Within PBEsol on HSE06 geometries, Tc on Ga's site in wurtzite GaN (P63mc) (charge +1, spin 1/2, about Cs symmetry, nucleus: Tc with 4 N at 1.92 to 2.01 Å, part of the defect and with the most spin) is found to have an integrated spin magnetization in the atom's Voronoi volume of 0.713 electrons. Within r2SCAN+rVV10, the band of the scissor of CH2 bonded to two C (one mode per cell) at the reacting site before the step O-H* + O-Ru(EtCp)* → (O)2Ru* + EtCpH (earlier: Ru(EtCp)(dmpd) binds at O-H and loses dmpd as Hdmpd; dmpd = 2,4-dimethylpentadienyl) on amorphous SiO2 with a surface OH density of 4.1 nm⁻² (1.5 nm² per periodic cell) (remark: such values missed their lab check in r2SCAN+rVV10; one small patch, and a learned potential made the glass) is found to have a harm. freq. of 1460 cm-1. Within r2SCAN on HSE06 geometries, a N–Na defect pair (N_O–Na_Mg) in B1 MgO (charge +1, spin 1/2, about Cs symmetry, nucleus: Mg with 6 O at 2.04 to 2.26 Å, 3.01 Å from the atom with the most spin, mean of 2 alike) (remark: this charge is never the stable one) is found to have a ²⁵Mg quadrupolar coupling constant CQ of 5.45 MHz and an integrated spin magnetization in the atom's Voronoi volume of 0.005 electrons. Within RPBE-D3(0) on r2SCAN+rVV10 geometries, one H2 molecule on a suspended 1H-MoS2 monolayer with a MoS₆ vacancy (one Mo plus its six S neighbours) (remark: r2SCAN+rVV10 missed its lab check on the few such cases measured; the empty opening is metastable; the gas bonds to the opening on its way, and may stay there; the molecule splits and forms again on the way; the molecule can also react with the sheet; partly strain, at r2SCAN+rVV10's lattice constant) is found to have a relative energy of the membrane-crossing TS (free gas + sheet = 0) of 0.197 eV and a permeation barrier from the physisorbed state of 0.272 eV.